Simulation summary

With BEEF-vdW on rescaled rev-vdW-DF2 geometries, we obtain for Pd in place of one Si atom 0.3 Å below the Si-terminated C49-TiSi2(021) surface (axes a < c < b) (remark: the same calculation in rev-vdW-DF2 missed its lab check on pure metals; the real surface would probably be partly covered by its own adatoms) a substitution energy (Pd taken from solid Pd, Si returned to solid Si) of -0.44 eV and a segregation energy (from the like site 5.1 Å deep, negative if this site is favored) of -0.61 eV.

With TASK on r2SCAN geometries, we obtain for crystalline InGaZnO4 (R3m) at a substitutional Te doping level of 1.4×10²¹/cm³ (Ga-site fraction 11.1%) (crystal with Ga and Zn in separate layers, periodic array of neutral dopants, at the undoped r2SCAN lattice, site symmetry m, no spin-orbit coupling) (remark: not checked against measurements; another form is close in energy, and other methods may prefer it; the conduction band edge is ill-defined) a shift on doping of the lowest level into which the conduction band edge splits (minority spin) of -2.327 eV, a spectral weight of the lowest level into which the conduction band edge splits (minority spin) of 22 %, a shift on doping of the second-lowest level into which the conduction band edge splits (minority spin) of 0.245 eV, a spectral weight of the second-lowest level into which the conduction band edge splits (minority spin) of 12 %, a shift on doping of the third-lowest level into which the conduction band edge splits (minority spin) of 0.453 eV and a spectral weight of the third-lowest level into which the conduction band edge splits (minority spin) of 63 %.

With B3LYP-D4/C-PCM, we obtain for TS3 of the aqueous Si(NH2)3-NH2 + OH⁻ reaction (Si–N cleavage, cluster model of SiN_x) (4 further explicit waters, etchant at 1 mol/L, associative path; at this point: Si-N breaks) a Si-N distance (bond to the leaving group) of 2.400 Å and a magnitude of the imaginary frequency of 127 cm-1.

With HSE06, we obtain for the Y_Al-Mg_Al complex in sapphire (alumina) (charge 0, spin 1/2, about C1 symmetry, nucleus: O with 4 Al at 1.86 to 1.99 Å, 2.55 Å from the atom with the most spin) a principal ¹⁷O hyperfine value (smallest in size) of 1.92 MHz, a principal ¹⁷O hyperfine value (middle in size) of 1.97 MHz, a principal ¹⁷O hyperfine value (largest in size) of -23.4 MHz and a core-polarization part of the isotropic ¹⁷O hyperfine coupling of 6.82 MHz.

Calculations on the H_i-Ca_La complex in rhombohedral perovskite lanthanum aluminate (in its lowest form at each charge) with DD-r2SCAN (remark: rough, as the host's stress is far from linear; the pair may not be bound; not checked against measurements) yield a pressure coefficient of the transition level's height above the valence band (0/-2) of 12 meV/GPa and a pressure coefficient of the transition level's depth below the conduction band (0/-2) of -21 meV/GPa.

With HSE06 ΔSCF on r2SCAN+rVV10 geometries, we obtain for an N atom (in C6H18N3Ti; bonded to 2 C and Ti, and to In of the surface; one of 2 alike) of the adsorbed product of the step O-H* + Ti(NMe2)4 → O-Ti(NMe2)3* + HNMe2 on hydroxylated (111)-oriented slab of bixbyite In2O3 with 3.4 bridged OH groups per nm² (coverage 0.56 per nm²) (remark: not checked against measurements; the product may have lower forms) a core-level N 1s binding-energy shift (relative to N bonded to 2 C and Ti in gaseous Ti(NMe2)4) of -0.48 eV.

Calculations on a substitutional nitrogen impurity (N_O) in amorphous In-Ga-Zn-O of composition In:Ga:Zn = 2:2:1 (at an O site originally bonded to Ga at 1.85 Å, Ga at 1.86 Å, In at 2.25 Å) with HISS (remark: a learned potential made the glass; not checked against measurements, and a related check on crystals missed; one site in one model; includes a lasting rearrangement of the glass) yield a transition level below conduction band (+1/-1) of 1.06 eV and a transition level above valence band (+1/-1) of 2.32 eV.

With ωB97M-V//ωB97X-D3(BJ), we obtain for the reaction of Hf(NH2)3F with NH3 to form Hf(NH2)4 and HF in the gas phase (remark: this method missed its lab check on transition metals' reaction enthalpies) a reaction enthalpy at 298 K of 122.5 kJ/mol, a Gibbs energy of reaction at 100 °C and 1 bar of 122.6 kJ/mol, a Gibbs energy of reaction at 200 °C and 1 bar of 122.5 kJ/mol, a Gibbs energy of reaction at 300 °C and 1 bar of 122.0 kJ/mol and a Gibbs energy of reaction at 400 °C and 1 bar of 121.5 kJ/mol.

With r2SCAN, we obtain for Rh on Hf's site in HfN (Fm-3m) a Bader charge of Rh of -0.14 e, a magnetic moment of Rh of 0 μB, a relaxation volume of 4.1 Å³, a shortest Rh-N distance of 2.06 Å and a shortest Rh-Hf distance of 2.54 Å.

With HSE06, we obtain for GaN (wurtzite), Li content 16.7% and Ta content 16.7% of cation sites (stress-free, one quasi-random Ga32Li8Ta8N48 cell, single domain) (remark: the same calculation in r2SCAN+rVV10 missed its lab check; functionals disagree widely) a piezoelectric constant d33 of 6.9 pm/V and a piezoelectric constant d33,f of a clamped film (along c) of 4.62 pm/V.

With LAK on r2SCAN geometries, we obtain for an O atom (bonded to 1 In and 2 Ga; 2.38 Å from the defect) at an O vacancy holding one H (charge -1; as H on metal; the missing O was bonded to 1 In and 2 Ga; nearest metals Ga at 1.7 Å, In at 1.8 Å, Ga at 2.2 Å, Ga at 3.2 Å and Ga at 3.3 Å) in non-crystalline In-Ga oxide of metal composition In:Ga = 1:5 (remark: such values missed their lab check; a learned potential made the glass; metals trap two of the electrons, and in HSE06 such forms are almost never as stable as charge +1) a quadrupole coupling C_Q of ¹⁷O of 4.73 MHz.

With RPBE//rev-vdW-DF2, we obtain for the reaction Ru(EtCp)(dmpd)* → Ru(CH3C(CH2)CHC(CH2)CH2)(EtCp)* + H* on Ru(10-15) precovered with 1.2 dmpd per nm² (1.69 nm² cell, dmpd: 2,4-dimethylpentadienyl) (remark: the reactant is unbound in this method, so this means little) an activation barrier from the adsorbed reactant of 0.91 eV.

Calculations on the reaction AlH3(N(CH3)3)* → AlH3* + N(CH3)3* on Al-terminated γ-TiAl(110) precovered with 8.8 Cl per nm² (1.37 nm² cell) with harmonic transition-state theory on optB88-vdW//rev-vdW-DF2 (remark: the same calculation in rev-vdW-DF2 missed its lab check on clean surfaces' barriers; the layer has a lower arrangement that the search missed; the surface itself rearranges; counts from the reactant's rearranged layer; the search may have missed a lower arrangement of the layer; may include a further rebuilding of the surface; the layer is metastable; only an estimate, as no saddle converged; may be too fast, as any rise to the separated fragments isn't counted) yield a log10 of the reaction probability per collision from the gas (300 °C, if the layer doesn't block it) of 0.0.

With HISS, we obtain for an O vacancy plus N close to the interface between orthorhombic-phase HfO2(100) and amorphous SiO2 (0.7 Å into the orthorhombic HfO2 from interface 1) (remark: one site in one model; a lower state of another sort isn't counted; not checked against measurements) a passivation reaction energy (negative if exothermic) exchanging atoms with N2 molecules (Fermi level at mid-gap of orthorhombic HfO2) of 2.34 eV and a passivation reaction energy (negative if exothermic) from NH3, releasing 3/2 H2 (Fermi level at mid-gap of orthorhombic HfO2) of 3.57 eV.

With optB88-vdW//rev-vdW-DF2, we obtain for H2 adsorbed on Si-terminated PtSi(011) (axes b < a < c) precovered with 11.4 F per nm² (1.58 nm² cell) (remark: the same calculation in rev-vdW-DF2 missed its lab check on clean surfaces; the surface itself rearranges; the layer rearranges into a lower form than its reference; an adsorbed state may be short-lived; the search may have missed a lower arrangement of the layer; may include a further rebuilding of the surface; the layer is metastable) an adsorption energy (negative if bound) of -0.09 eV and a change in adsorption energy from the clean surface (positive if weaker) of -0.02 eV.

Calculations on the reaction O-AlEt2* + OH → O-AlEt(OH)* + Et (ligand's substitution by a radical; following O-H* + AlEt3 → O-AlEt2* + C2H6; the grafted Al is bonded to one O and one OH of the surface) on hydroxylated α-cristobalite SiO2(101) with 4.9 single silanols per nm² (1.63 nm² cell) with ωB97M-V//r2SCAN+rVV10 (remark: not checked against measurements; the surface has already gained unpaired spins) yield an activation barrier (from the adsorbed state) of -0.03 eV.

With transition-state theory on r2SCAN+rVV10 with PBEsol's prefactor, we obtain for the isolated Ni adatom on Ti(0001) at an A step (square microfacet) (remark: this method missed its lab check on barriers; only a scale, as the barrier is under 3 kT) a rate per path of hopping on the terrace (250 °C) of 2.6e+11 s⁻¹ and a rate per path of hopping on the terrace (400 °C) of 4.4e+11 s⁻¹.

Calculations on a Ga atom (bonded to 4 O; 3.27 Å from the defect) at an O vacancy holding one H (charge +1; as H on metal; the missing O was bonded to 3 Ga; nearest metals Ga at 1.6 Å, Ga at 2.8 Å, Ga at 3.0 Å, Ga at 3.1 Å and Ga at 3.3 Å) in a-Ga2O3 with HSE06 on r2SCAN geometries (remark: such values missed their lab check; a learned potential made the glass) yield a quadrupole coupling C_Q of ⁷¹Ga of 13.4 MHz.

Calculations on the Cr_Al defect in wurtzite aluminum nitride (P63mc) (charge -2, spin 5/2, about C3v symmetry, nucleus: Al with 4 N at 1.87 to 1.90 Å, 5.3 Å from the atom with the most spin, mean of 6 alike) with HSE06 yield a quadrupole coupling eQVzz/h of ²⁷Al of 2.18 MHz, a field-gradient asymmetry η of 0.80, a net spin on the atom (in its Voronoi cell) of 0.002 electrons, a net s spin on the atom (in its PAW sphere) of 0.001 electrons and a net p spin on the atom (in its PAW sphere) of 0.001 electrons.

Calculations on the O_i-Nb_Zr complex in m-zirconia (charge -2, spin 1/2, about C1 symmetry, nucleus: Zr with 7 O at 2.05 to 2.38 Å, 3.42 Å from the atom with the most spin) with DD-PBE0 on HSE06 geometries (remark: hardly checked against measurements for such a metal; the isotropic part is numerically unsure by about 3 MHz; the isotropic part lacks core polarization) yield an isotropic ⁹¹Zr hyperfine coupling a of -5.50 MHz.

With r2SCAN, we obtain for polar orthorhombic (Pca21) ZrO2 with Ge on 3.12% of the cation sites and Sn on 3.12% of the cation sites (stress-free, one quasi-random Zr30GeSnO64 cell, uniform polarization reversal with the polar and spacer layers swapping roles) (remark: not checked against measurements) an energy of the reversed state relative to the start, with the dopants left in place of 1.0 meV per formula unit and a spontaneous polarization (half the charge switched along c) of 44.5 μC/cm².

Calculations on the band of the bend of OH bonded to two Hf (the 2nd highest in wavenumber of 3 such; one mode per cell) at the reacting site before the step O-H* + O-HfCl3* → (O)2HfCl2* + HCl (earlier: HfCl4 binds at O-H and loses Cl as HCl) on hydroxylated monoclinic HfO2(-111), with 2.3 terminal OH and 2.3 bridging OH per nm² (1.3 nm² cell) with PBEsol (remark: such values missed their lab check in r2SCAN+rVV10) yield a harmonic wavenumber of 1029 cm-1.

Calculations on the etch step (*N)2(*NH)SiF + FNO(g) → (*N)2SiF2 + *NH(NO) (FNO breaking the Si-N back bond (to *NH)) on (0001) face of beta-Si3N4 bearing 6.0 fluorine atoms and 6.0 NH groups per square nanometer (1.50 nm² cell) with HSE06-D3(BJ)//r2SCAN+rVV10 (remark: one edge is a state of the slab's back) yield a calculated gap of the thin slab with its surface states (before the step) of 4.98 eV, a highest occupied level of the slab (before the step, relative to vacuum) of -6.93 eV, a lowest unoccupied level of the slab (before the step, relative to vacuum) of -1.95 eV and a calculated gap of the thin slab with its surface states (with the products adsorbed) of 4.44 eV.

With transition-state theory with Eckart tunneling on ωB97M-V//ωB97X-D3(BJ), we obtain for the gas-phase protolysis MoO(CH3O)Cl3 + CH3OH → MoO(CH3O)2Cl2 + HCl (remark: this method missed its lab check on rates) a log10 of the rate constant in cm³ molecule⁻¹ s⁻¹ (100 °C, high-pressure limit) of -14.8, a log10 of the rate constant in cm³ molecule⁻¹ s⁻¹ (200 °C, high-pressure limit) of -14.7, a log10 of the rate constant in cm³ molecule⁻¹ s⁻¹ (300 °C, high-pressure limit) of -14.7 and a log10 of the rate constant in cm³ molecule⁻¹ s⁻¹ (400 °C, high-pressure limit) of -14.6.

With r2SCAN+rVV10 on r2SCAN geometries, we obtain for one extra Ge atom in carbon-doped silicon oxide (SiCOH) with a 1:3 methyl-to-Si ratio (charge 0, mean over cells) (remark: not checked against measurements; the glass is a bond-switching model) a barrier to migrate 10 Å from its lowest site of 2.71 eV.

Calculations on the band of the C-C stretch of CH3 bonded to C (mixed with the rock of CH3 bonded to N; the highest in wavenumber of 3 such; one mode per cell) at the reacting site after the step Hf(NEtMe)4 → Hf(NEtMe)3* + NEtMe* on bare Ge(100), with buckled dimers (p(2×2)) (1.3 nm² cell) with r2SCAN+rVV10 (remark: the product may have lower forms) yield a harmonic wavenumber of 1105 cm-1.

Calculations on As_Si at the coincidence-site-lattice interface between Si-terminated NiSi2(111) and O-terminated α-quartz SiO2(0001) (one solute atom per 0.88 nm², matched at 7:4 surface cells, rotated by 19.1°, SiO2 strained by 2.4% and 2.4%) with r2SCAN (remark: not checked against measurements; an idealized interface, with no sites tried inside the SiO2; the partner has distorted; the conductor would break within itself first; the bare oxygen-rich face may have a lower form) yield a free-surface segregation energy from a substitutional site in bulk NiSi2 (negative if bound) (solute on the NiSi2 fracture surface) of -2.00 eV.

With HSE06, we obtain for the V_Zr-F_O complex in zircon (ZrSiO4) (charge 0, spin 1/2, about C1 symmetry, nucleus: Zr with 8 O at 2.13 to 2.28 Å, 4.16 Å from the atom with the most spin) (remark: this charge is never the stable one; the isotropic part lacks core polarization) an axial ⁹¹Zr hyperfine coupling b (A∥ = a + 2b) of -0.14 MHz.

Calculations on a Cl atom (in Cl3Si; bonded to Si; one of 3 alike) of the adsorbed product of the step SiCl4 → SiCl3* + Cl* on adsorbate-free Al (111) facet (coverage 0.91 per nm²) with r2SCAN+rVV10 (remark: the product may have lower forms) yield a bond length Cl-Si of 2.08 Å and a height above the adsorbate-free surface's top heavy atom of 3.4 Å.

With PBEsol, we obtain for the band of the Mo-S stretch of S bonded to Mo and Zn (one mode per cell) at the reacting site after the step S-H* + MoO2Cl2 → S-MoO2Cl* + HCl on (110) face of zinc-blende ZnS covered with one H2S per outermost zinc atom, with one in three molecules dissociated into SH and H (1.2 nm² cell) (remark: the product may have lower forms) a harmonic wavenumber of 459 cm-1.

Calculations on the Sc_Bi defect in monoclinic BiSbTe3 (P2/m) (an ordered alloy) with r2SCAN+rVV10 with HSE06 band edges (remark: this method missed its lab check) yield an only stable charge of 0.00 e.

With ωB97M(2)//PBE0-D3(BJ), we obtain for the gas-phase reaction As(iPr)3 → AsH(iPr)2 + propene (remark: not checked against measurements) an activation enthalpy at 298 K (one step) of 274.9 kJ/mol.